| crystal | space group | theory | remark | frequency of the highest polar LO mode [cm⁻¹] |
|---|---|---|---|---|
| GaAl2P3 | No. 9 | r²SCAN | - | 484 |
| triclinic CuWO4 | P-1 | PBEsol+U | - | 924 |
| LaInO3 | P63cm | r²SCAN | - | 633 |
| Zn4MnS5 | No. 156 | r2SCAN and HSE06 | - | 349 |
| HfRhBi | F-43m | r²SCAN | - | 213 |
| SrGa2SnO6 | No. 148 | r²SCAN | - | 649 |
| BaAg2SiSe4 | I-42m | r2SCAN and r2SCAN+rVV10 | has imaginary modes | 428 |
| MgZnNiF6 | No. 163 | r2SCAN+U and HSE06 | - | 569 |
| inverse spinel cobalt gallate | No. 74 | r2SCAN+U and PBEsol+U | - | 704 |
| Ba4Zn3F14 | P-62m | r²SCAN | - | 471 |
| NiFeTa4O12 | No. 65 | r2SCAN+U and HSE06 | - | 875 |
| GaSnO(BO3) | No. 62 | r²SCAN | - | 1336 |